Relaxed structures from a DFT study of P on Co's site at the basal ⟨a⟩ edge dislocation in Co (P63/mmc)

They can include metastable forms and reference structures, such as a clean host or a free molecule. Learned potentials proposed many of the starting structures, and made any amorphous part.

The defect in the dipole's cell (Co743P, net moment 1232.1 μB), relaxed in RPBE with the first 506 atoms held:
744
Lattice="39.1538 0 0 0.0682 24.4975 2.1788 0 0 8.7151" pbc="T T T"
Co 9.427 5.296 0.511
Co 12.111 5.293 0.528
Co 4.012 5.225 0.642
Co 6.728 5.303 0.561
Co 14.832 5.261 0.603
Co 38.115 0.956 0.746
Co 1.569 1.085 0.725
Co 4.181 1.202 0.7
Co 14.694 1.227 0.691
Co 6.795 1.272 0.68
Co 9.428 1.291 0.673
Co 12.07 1.279 0.676
Co 27.77 4.785 0.712
Co 30.311 4.782 0.713
Co 32.853 4.818 0.712
Co 22.678 4.904 0.705
Co 35.397 4.888 0.71
Co 20.113 5.01 0.694
Co 37.952 4.985 0.704
Co 1.378 5.101 0.686
Co 17.511 5.135 0.667
Co 32.924 0.762 0.779
Co 35.516 0.841 0.763
Co 5.88 9.446 0.857
Co 10.704 9.447 0.927
Co 8.297 9.457 0.914
Co 13.114 9.45 0.887
Co 8.098 3.301 1.234
Co 10.758 3.294 1.22
Co 2.815 3.167 1.345
Co 16.056 3.208 1.316
Co 5.452 3.277 1.287
Co 13.414 3.287 1.257
Co 31.605 2.765 1.446
Co 34.178 2.823 1.438
Co 36.756 2.914 1.421
Co 0.197 3.033 1.391
Co 18.688 3.068 1.37
Co 26.546 6.84 1.409
Co 29.05 6.818 1.407
Co 31.555 6.834 1.409
Co 24.046 6.899 1.417
Co 34.058 6.886 1.416
Co 21.556 6.989 1.432
Co 36.555 6.968 1.428
Co 39.034 7.077 1.449
Co 31.516 10.929 1.363
Co 33.972 10.98 1.388
Co 36.426 11.074 1.426
Co 36.335 15.195 1.408
Co 19.091 7.109 1.463
Co 2.326 7.209 1.496
Co 16.668 7.256 1.538
Co 38.873 11.199 1.466
Co 2.159 11.333 1.507
Co 16.831 11.371 1.524
Co 38.774 15.333 1.453
Co 2.073 15.455 1.482
Co 4.541 15.55 1.504
Co 7.018 15.61 1.521
Co 9.498 15.634 1.53
Co 11.977 15.621 1.527
Co 14.454 15.571 1.511
Co 4.726 7.351 1.606
Co 4.603 11.448 1.552
Co 7.053 11.51 1.598
Co 9.497 11.519 1.625
Co 11.937 11.513 1.614
Co 14.385 11.471 1.573
Co 7.105 7.394 1.748
Co 14.284 7.38 1.679
Co 9.499 7.357 1.81
Co 11.901 7.366 1.789
Co 8.084 5.301 2.708
Co 10.768 5.293 2.689
Co 13.466 5.29 2.739
Co 2.685 5.163 2.847
Co 16.184 5.202 2.819
Co 5.364 5.279 2.782
Co 24.104 8.946 2.848
Co 26.58 8.887 2.831
Co 29.059 8.865 2.824
Co 31.539 8.88 2.83
Co 34.017 8.931 2.846
Co 33.962 13.03 2.791
Co 36.408 13.135 2.837
Co 36.248 17.255 2.838
Co 36.815 0.895 2.934
Co 0.264 1.021 2.915
Co 2.875 1.147 2.892
Co 5.487 1.244 2.867
Co 16.001 1.18 2.883
Co 8.109 1.286 2.854
Co 10.75 1.288 2.852
Co 13.384 1.26 2.861
Co 26.499 4.802 2.89
Co 29.041 4.779 2.891
Co 31.582 4.795 2.891
Co 34.124 4.849 2.89
Co 23.953 4.862 2.887
Co 36.673 4.933 2.886
Co 0.084 5.042 2.875
Co 21.398 4.954 2.88
Co 18.818 5.07 2.862
Co 21.639 9.041 2.872
Co 36.488 9.019 2.867
Co 38.945 9.135 2.894
Co 19.189 9.169 2.905
Co 2.234 9.27 2.934
Co 38.848 13.268 2.879
Co 2.138 13.397 2.919
Co 38.682 17.392 2.898
Co 2 17.507 2.923
Co 4.494 17.596 2.936
Co 14.507 17.618 2.94
Co 6.996 17.656 2.944
Co 9.501 17.681 2.947
Co 12.005 17.668 2.946
Co 1.774 21.559 2.94
Co 4.356 21.657 2.92
Co 6.929 21.723 2.91
Co 12.077 21.736 2.91
Co 14.652 21.68 2.919
Co 9.502 21.751 2.907
Co 34.22 0.796 2.95
Co 16.754 9.315 2.956
Co 4.665 9.403 2.997
Co 14.325 9.43 3.032
Co 4.591 13.5 2.958
Co 14.402 13.522 2.971
Co 7.047 13.562 2.987
Co 9.499 13.581 2.998
Co 11.949 13.57 2.994
Co 35.703 21.3 3.024
Co 38.328 21.434 2.974
Co 9.501 9.449 3.107
Co 7.091 9.462 3.068
Co 11.908 9.45 3.091
Co 6.774 3.299 3.437
Co 9.428 3.297 3.399
Co 12.088 3.293 3.412
Co 1.503 3.099 3.549
Co 17.375 3.14 3.523
Co 4.133 3.23 3.496
Co 14.736 3.26 3.465
Co 30.29 10.92 3.536
Co 32.892 2.789 3.622
Co 35.466 2.864 3.609
Co 38.051 2.971 3.586
Co 27.798 6.824 3.586
Co 30.302 6.821 3.586
Co 22.799 6.94 3.602
Co 25.295 6.865 3.591
Co 32.807 6.855 3.591
Co 35.308 6.923 3.6
Co 20.319 7.046 3.622
Co 37.798 7.02 3.615
Co 1.109 7.141 3.646
Co 32.744 10.949 3.552
Co 35.2 11.022 3.585
Co 37.65 11.134 3.625
Co 35.12 15.127 3.555
Co 37.553 15.265 3.612
Co 0.845 15.397 3.647
Co 3.142 19.59 3.646
Co 5.689 19.667 3.643
Co 8.231 19.712 3.642
Co 10.772 19.718 3.642
Co 13.314 19.685 3.644
Co 36.955 23.383 3.635
Co 0.411 23.512 3.613
Co 3.012 23.633 3.595
Co 5.606 23.722 3.579
Co 13.402 23.739 3.573
Co 8.2 23.768 3.565
Co 10.802 23.773 3.561
Co 17.873 7.18 3.671
Co 3.531 7.281 3.721
Co 0.939 11.266 3.665
Co 18.051 11.304 3.68
Co 3.38 11.396 3.708
Co 15.61 11.429 3.727
Co 3.305 15.506 3.672
Co 5.779 15.585 3.692
Co 8.258 15.627 3.706
Co 10.738 15.632 3.709
Co 13.216 15.601 3.699
Co 37.147 19.369 3.677
Co 0.583 19.487 3.654
Co 34.343 23.275 3.661
Co 15.473 7.331 3.782
Co 5.828 11.487 3.755
Co 8.277 11.519 3.794
Co 10.717 11.517 3.803
Co 13.16 11.499 3.775
Co 5.916 7.396 3.861
Co 13.095 7.382 3.925
Co 8.299 7.373 3.97
Co 10.701 7.354 3.988
Co 6.728 5.302 4.919
Co 9.427 5.296 4.868
Co 12.111 5.294 4.886
Co 32.736 12.999 4.946
Co 14.694 1.227 5.049
Co 6.795 1.272 5.037
Co 9.428 1.291 5.031
Co 12.07 1.279 5.034
Co 1.378 5.101 5.043
Co 17.511 5.135 5.024
Co 4.011 5.226 4.999
Co 14.831 5.261 4.96
Co 25.342 8.911 5.017
Co 27.82 8.871 5.004
Co 30.299 8.868 5.004
Co 32.779 8.901 5.016
Co 22.87 8.989 5.038
Co 35.254 8.971 5.035
Co 35.186 13.076 4.993
Co 37.628 13.2 5.037
Co 35.048 17.182 4.961
Co 32.924 0.762 5.137
Co 35.516 0.841 5.121
Co 38.115 0.956 5.104
Co 1.569 1.085 5.083
Co 4.181 1.202 5.058
Co 27.77 4.785 5.07
Co 30.311 4.782 5.07
Co 32.853 4.818 5.07
Co 22.678 4.904 5.063
Co 35.397 4.888 5.068
Co 20.113 5.01 5.052
Co 37.952 4.985 5.061
Co 20.412 9.102 5.065
Co 37.719 9.074 5.058
Co 1.014 9.201 5.09
Co 17.97 9.241 5.106
Co 3.45 9.34 5.14
Co 0.915 13.334 5.078
Co 3.363 13.453 5.117
Co 15.628 13.481 5.131
Co 37.459 17.326 5.054
Co 0.76 17.452 5.092
Co 3.245 17.555 5.109
Co 5.744 17.63 5.119
Co 13.257 17.647 5.123
Co 8.248 17.673 5.125
Co 10.753 17.679 5.126
Co 0.477 21.499 5.134
Co 3.067 21.612 5.108
Co 5.642 21.695 5.093
Co 8.215 21.742 5.087
Co 10.789 21.749 5.087
Co 13.364 21.713 5.092
Co 5.88 9.446 5.214
Co 15.539 9.382 5.171
Co 13.114 9.45 5.245
Co 5.819 13.536 5.153
Co 8.274 13.576 5.174
Co 10.724 13.579 5.176
Co 13.175 13.552 5.164
Co 37.018 21.367 5.176
Co 10.704 9.447 5.285
Co 8.297 9.457 5.272
Co 5.452 3.278 5.645
Co 8.099 3.301 5.591
Co 10.759 3.294 5.577
Co 13.414 3.287 5.615
Co 0.197 3.033 5.748
Co 18.688 3.068 5.727
Co 2.815 3.167 5.703
Co 16.056 3.208 5.674
Co 31.516 10.929 5.72
Co 33.972 10.98 5.746
Co 33.904 15.072 5.696
Co 6.902 23.75 5.75
Co 9.5 23.775 5.739
Co 12.103 23.761 5.744
Co 31.605 2.765 5.803
Co 34.178 2.823 5.795
Co 36.756 2.914 5.778
Co 26.546 6.84 5.767
Co 29.05 6.818 5.765
Co 31.555 6.834 5.767
Co 24.046 6.899 5.774
Co 34.058 6.886 5.774
Co 21.556 6.989 5.789
Co 36.555 6.968 5.786
Co 19.091 7.109 5.82
Co 39.034 7.077 5.806
Co 36.426 11.074 5.784
Co 38.873 11.199 5.823
Co 36.335 15.195 5.766
Co 38.774 15.333 5.81
Co 2.073 15.455 5.839
Co 38.447 19.429 5.842
Co 1.865 19.542 5.828
Co 4.416 19.633 5.823
Co 6.96 19.694 5.821
Co 9.501 19.72 5.82
Co 12.043 19.706 5.822
Co 14.587 19.655 5.824
Co 35.649 23.324 5.827
Co 38.261 23.447 5.803
Co 1.712 23.575 5.783
Co 4.309 23.683 5.766
Co 14.7 23.706 5.76
Co 2.326 7.209 5.854
Co 16.668 7.256 5.895
Co 2.159 11.333 5.865
Co 4.603 11.448 5.91
Co 16.831 11.371 5.882
Co 14.385 11.471 5.93
Co 4.541 15.55 5.861
Co 7.018 15.61 5.879
Co 9.498 15.634 5.888
Co 11.977 15.621 5.884
Co 14.454 15.571 5.869
Co 35.831 19.305 5.878
Co 4.726 7.352 5.964
Co 14.284 7.38 6.036
Co 7.053 11.51 5.956
Co 9.497 11.519 5.982
Co 11.937 11.513 5.972
Co 7.105 7.393 6.106
Co 11.901 7.366 6.147
Co 9.498 7.357 6.167
Co 10.768 5.293 7.047
Co 5.364 5.28 7.14
Co 8.084 5.301 7.065
Co 13.467 5.29 7.097
Co 33.962 13.03 7.148
Co 2.875 1.147 7.249
Co 5.487 1.244 7.225
Co 16.001 1.18 7.24
Co 8.109 1.286 7.211
Co 10.75 1.288 7.21
Co 13.385 1.26 7.218
Co 26.499 4.802 7.247
Co 29.041 4.779 7.249
Co 31.582 4.795 7.249
Co 34.124 4.849 7.248
Co 23.953 4.862 7.244
Co 36.673 4.933 7.244
Co 0.084 5.042 7.233
Co 21.398 4.954 7.237
Co 18.818 5.07 7.22
Co 2.685 5.163 7.205
Co 16.184 5.202 7.176
Co 24.104 8.946 7.205
Co 26.58 8.887 7.188
Co 29.059 8.865 7.181
Co 31.539 8.88 7.188
Co 34.017 8.931 7.204
Co 21.639 9.041 7.229
Co 36.488 9.019 7.225
Co 36.408 13.135 7.194
Co 38.848 13.268 7.237
Co 36.248 17.255 7.195
Co 34.22 0.796 7.308
Co 36.815 0.895 7.292
Co 0.264 1.021 7.273
Co 38.945 9.135 7.252
Co 19.189 9.169 7.262
Co 2.234 9.27 7.291
Co 16.754 9.314 7.314
Co 2.138 13.397 7.276
Co 4.591 13.5 7.315
Co 14.402 13.522 7.328
Co 7.047 13.562 7.345
Co 38.682 17.392 7.256
Co 2 17.507 7.28
Co 4.494 17.596 7.293
Co 14.507 17.618 7.297
Co 6.996 17.656 7.302
Co 9.501 17.681 7.305
Co 12.005 17.668 7.304
Co 38.328 21.434 7.332
Co 1.774 21.558 7.298
Co 4.356 21.658 7.278
Co 6.929 21.723 7.268
Co 12.077 21.736 7.267
Co 14.652 21.68 7.276
Co 9.502 21.751 7.265
Co 4.665 9.403 7.354
Co 14.325 9.43 7.389
Co 7.091 9.461 7.426
Co 11.908 9.45 7.449
Co 9.499 13.581 7.356
Co 11.949 13.57 7.351
Co 35.703 21.3 7.382
Co 9.501 9.449 7.464
Co 6.773 3.299 7.794
Co 9.428 3.296 7.756
Co 12.088 3.293 7.769
Co 14.736 3.26 7.823
Co 38.051 2.971 7.944
Co 1.503 3.099 7.906
Co 17.375 3.14 7.881
Co 4.133 3.23 7.853
Co 27.798 6.824 7.944
Co 30.302 6.821 7.944
Co 25.295 6.865 7.948
Co 32.807 6.855 7.948
Co 30.29 10.92 7.894
Co 32.744 10.949 7.909
Co 35.2 11.022 7.943
Co 35.12 15.127 7.912
Co 5.605 23.722 7.937
Co 13.402 23.739 7.93
Co 8.2 23.768 7.922
Co 10.802 23.773 7.919
Co 32.892 2.789 7.979
Co 35.466 2.864 7.967
Co 22.799 6.94 7.959
Co 35.308 6.923 7.958
Co 20.319 7.046 7.98
Co 37.798 7.02 7.973
Co 1.109 7.141 8.003
Co 17.873 7.18 8.028
Co 37.65 11.134 7.982
Co 0.939 11.266 8.022
Co 18.051 11.304 8.037
Co 37.553 15.265 7.969
Co 0.845 15.397 8.005
Co 3.305 15.506 8.03
Co 5.779 15.585 8.049
Co 37.147 19.368 8.035
Co 0.583 19.487 8.012
Co 3.142 19.59 8.003
Co 5.689 19.667 8
Co 8.231 19.712 7.999
Co 10.772 19.718 8
Co 13.314 19.685 8.001
Co 34.343 23.275 8.018
Co 36.955 23.383 7.993
Co 0.411 23.512 7.971
Co 3.012 23.633 7.953
Co 3.531 7.281 8.078
Co 15.473 7.33 8.139
Co 3.38 11.396 8.066
Co 15.61 11.429 8.085
Co 5.828 11.487 8.112
Co 13.16 11.5 8.132
Co 8.258 15.627 8.063
Co 10.738 15.632 8.067
Co 13.216 15.601 8.056
Co 5.916 7.397 8.218
Co 8.276 11.519 8.152
Co 10.717 11.517 8.16
Co 8.298 7.372 8.327
Co 10.701 7.354 8.346
Co 13.095 7.382 8.282
Co 32.736 12.999 9.303
Co 35.186 13.076 9.35
Co 35.048 17.182 9.318
Co 25.342 8.911 9.374
Co 27.82 8.871 9.362
Co 30.299 8.868 9.361
Co 32.779 8.901 9.373
Co 22.87 8.989 9.395
Co 35.254 8.971 9.392
Co 20.412 9.102 9.423
Co 37.719 9.074 9.416
Co 1.014 9.201 9.448
Co 37.628 13.2 9.395
Co 0.915 13.334 9.435
Co 37.459 17.326 9.411
Co 0.76 17.452 9.449
Co 5.642 21.695 9.45
Co 8.215 21.742 9.444
Co 10.789 21.749 9.444
Co 13.364 21.713 9.449
Co 17.97 9.241 9.464
Co 3.45 9.34 9.498
Co 15.539 9.382 9.529
Co 3.363 13.453 9.475
Co 5.819 13.536 9.511
Co 15.628 13.481 9.489
Co 8.274 13.576 9.531
Co 10.724 13.579 9.534
Co 13.175 13.551 9.521
Co 3.245 17.555 9.466
Co 5.744 17.63 9.477
Co 13.257 17.647 9.48
Co 8.248 17.673 9.482
Co 10.753 17.679 9.484
Co 37.018 21.367 9.533
Co 0.477 21.499 9.492
Co 3.066 21.612 9.465
Co 33.904 15.072 10.053
Co 1.712 23.575 10.14
Co 4.309 23.683 10.124
Co 6.902 23.75 10.108
Co 14.7 23.706 10.117
Co 9.5 23.776 10.097
Co 12.103 23.761 10.102
Co 35.831 19.305 10.236
Co 38.447 19.429 10.2
Co 1.865 19.542 10.185
Co 4.416 19.632 10.18
Co 6.96 19.694 10.178
Co 9.501 19.72 10.178
Co 12.043 19.706 10.179
Co 14.587 19.655 10.181
Co 35.649 23.324 10.184
Co 38.261 23.447 10.16
Co 19.923 0.988 0.739
Co 17.308 1.121 0.717
Co 25.227 4.827 0.71
Co 27.72 0.723 0.788
Co 30.326 0.725 0.791
Co 25.125 0.771 0.773
Co 22.531 0.86 0.759
Co 29.029 2.745 1.446
Co 23.882 2.837 1.43
Co 26.456 2.771 1.442
Co 21.296 2.938 1.407
Co 26.614 10.938 1.367
Co 29.064 10.918 1.356
Co 24.162 10.999 1.395
Co 21.713 11.103 1.435
Co 24.256 15.127 1.35
Co 21.807 15.207 1.419
Co 19.269 11.233 1.479
Co 19.375 15.362 1.459
Co 16.922 15.483 1.489
Co 26.728 17.046 2.622
Co 29.101 17.131 2.553
Co 31.487 17.114 2.584
Co 29.072 12.973 2.733
Co 31.513 12.981 2.747
Co 33.861 17.119 2.711
Co 24.334 17.233 2.705
Co 26.628 13.001 2.751
Co 24.179 13.055 2.794
Co 21.741 13.165 2.849
Co 21.908 17.277 2.844
Co 23.827 0.812 2.943
Co 21.227 0.922 2.928
Co 18.616 1.055 2.908
Co 19.3 13.301 2.887
Co 16.855 13.429 2.932
Co 19.473 17.422 2.901
Co 17 17.534 2.926
Co 17.231 21.588 2.935
Co 26.423 0.744 2.958
Co 29.024 0.721 2.971
Co 31.626 0.738 2.965
Co 25.106 21.199 3.043
Co 22.44 21.337 3.006
Co 19.827 21.467 2.964
Co 27.757 21.193 3.12
Co 30.414 21.198 3.124
Co 33.065 21.208 3.081
Co 27.878 15.034 3.447
Co 30.283 15.04 3.437
Co 27.839 10.926 3.54
Co 32.693 15.042 3.482
Co 25.454 15.059 3.489
Co 25.169 2.799 3.616
Co 27.743 2.753 3.624
Co 30.317 2.751 3.625
Co 22.59 2.884 3.598
Co 19.995 3.001 3.569
Co 22.938 11.046 3.592
Co 25.388 10.963 3.558
Co 20.491 11.165 3.634
Co 23.047 15.185 3.555
Co 20.6 15.294 3.619
Co 15.861 19.615 3.647
Co 21.213 23.413 3.626
Co 18.599 23.546 3.604
Co 15.997 23.662 3.588
Co 18.154 15.428 3.653
Co 15.69 15.532 3.68
Co 34.492 19.245 3.732
Co 23.63 19.282 3.722
Co 21.002 19.396 3.676
Co 18.418 19.517 3.652
Co 26.438 23.211 3.671
Co 29.081 23.205 3.676
Co 31.724 23.217 3.675
Co 23.836 23.281 3.654
Co 26.422 19.166 3.812
Co 31.772 19.195 3.811
Co 29.085 19.195 3.85
Co 30.289 17.132 4.736
Co 25.501 17.09 4.837
Co 27.893 17.128 4.753
Co 32.672 17.099 4.818
Co 27.849 12.979 4.922
Co 30.29 12.976 4.915
Co 25.407 13.012 4.95
Co 22.959 13.108 4.996
Co 20.518 13.229 5.046
Co 23.124 17.214 4.973
Co 27.722 0.726 5.146
Co 30.326 0.727 5.148
Co 25.126 0.771 5.133
Co 22.528 0.864 5.114
Co 19.923 0.987 5.096
Co 17.309 1.12 5.074
Co 25.227 4.827 5.067
Co 18.078 13.368 5.088
Co 20.702 17.356 5.056
Co 18.242 17.482 5.093
Co 15.755 17.58 5.112
Co 18.528 21.53 5.127
Co 15.94 21.638 5.104
Co 34.384 21.242 5.231
Co 23.78 21.268 5.212
Co 21.14 21.394 5.164
Co 26.412 21.199 5.268
Co 29.08 21.201 5.307
Co 31.741 21.197 5.286
Co 26.669 15.048 5.649
Co 29.08 15.047 5.612
Co 31.485 15.037 5.633
Co 26.614 10.942 5.728
Co 29.065 10.916 5.715
Co 24.249 15.085 5.709
Co 29.031 2.746 5.804
Co 23.881 2.837 5.787
Co 26.456 2.771 5.8
Co 21.295 2.939 5.764
Co 24.161 11.001 5.754
Co 21.713 11.1 5.79
Co 19.27 11.233 5.835
Co 21.82 15.226 5.767
Co 19.38 15.364 5.815
Co 16.924 15.484 5.846
Co 19.707 19.459 5.838
Co 17.137 19.57 5.827
Co 33.035 23.24 5.848
Co 22.522 23.347 5.816
Co 25.137 23.254 5.847
Co 19.904 23.478 5.792
Co 17.297 23.608 5.775
Co 25.009 19.204 5.942
Co 22.335 19.335 5.873
Co 27.759 23.211 5.852
Co 30.405 23.207 5.856
Co 27.709 19.208 6.001
Co 30.42 19.2 6.016
Co 33.129 19.204 5.953
Co 29.08 17.143 6.907
Co 31.478 17.114 6.943
Co 26.677 17.14 6.959
Co 26.621 13.006 7.117
Co 29.068 12.976 7.092
Co 31.511 12.981 7.106
Co 24.303 17.113 7.089
Co 33.857 17.12 7.068
Co 24.189 13.059 7.158
Co 21.737 13.155 7.198
Co 19.299 13.301 7.245
Co 21.907 17.286 7.192
Co 26.422 0.743 7.319
Co 29.021 0.72 7.331
Co 31.625 0.738 7.323
Co 23.827 0.815 7.302
Co 21.226 0.924 7.284
Co 18.616 1.055 7.265
Co 16.854 13.429 7.289
Co 19.472 17.421 7.256
Co 16.999 17.534 7.283
Co 19.828 21.465 7.32
Co 17.232 21.588 7.292
Co 25.093 21.229 7.411
Co 33.064 21.208 7.44
Co 22.454 21.322 7.361
Co 27.771 21.219 7.469
Co 30.418 21.2 7.481
Co 27.878 15.046 7.792
Co 30.281 15.044 7.795
Co 32.693 15.041 7.84
Co 19.994 3.002 7.927
Co 27.839 10.925 7.896
Co 25.388 10.963 7.916
Co 23.026 15.133 7.913
Co 25.463 15.117 7.879
Co 15.998 23.662 7.946
Co 25.169 2.8 7.973
Co 27.743 2.753 7.982
Co 30.318 2.75 7.983
Co 22.589 2.883 7.957
Co 22.937 11.047 7.95
Co 20.49 11.162 7.992
Co 20.599 15.295 7.974
Co 18.153 15.427 8.011
Co 15.69 15.532 8.036
Co 21.002 19.395 8.023
Co 18.418 19.517 8.011
Co 15.86 19.616 8.004
Co 26.448 23.216 8.034
Co 29.091 23.212 8.036
Co 31.725 23.219 8.033
Co 23.821 23.294 8.009
Co 21.21 23.409 7.98
Co 18.599 23.545 7.962
Co 23.646 19.232 8.078
Co 34.492 19.245 8.089
Co 26.419 19.257 8.139
Co 29.085 19.205 8.192
Co 31.768 19.195 8.169
Co 27.872 17.115 9.093
Co 30.276 17.134 9.092
Co 32.668 17.101 9.174
Co 25.469 17.332 9.247
Co 25.4 13.012 9.311
Co 27.848 12.987 9.277
Co 30.29 12.978 9.272
Co 23.08 17.135 9.313
Co 22.961 13.107 9.361
Co 20.517 13.226 9.4
Co 18.077 13.367 9.446
Co 20.684 17.352 9.412
Co 18.237 17.482 9.452
Co 15.754 17.579 9.47
Co 21.135 21.398 9.516
Co 18.527 21.529 9.484
Co 15.94 21.639 9.461
Co 26.422 21.19 9.645
Co 31.739 21.196 9.644
Co 34.385 21.243 9.588
Co 23.745 21.291 9.551
Co 29.083 21.199 9.662
Co 29.074 15.045 9.969
Co 31.482 15.038 9.99
Co 26.656 15.055 9.986
Co 17.297 23.608 10.133
Co 22.275 19.307 10.224
Co 19.713 19.459 10.196
Co 17.135 19.57 10.185
Co 25.128 23.247 10.198
Co 27.758 23.196 10.208
Co 30.406 23.208 10.214
Co 33.035 23.239 10.206
Co 22.514 23.351 10.173
Co 19.905 23.479 10.15
Co 33.133 19.205 10.309
P 24.798 19.339 10.254
Co 27.801 19.168 10.383
Co 30.413 19.197 10.375
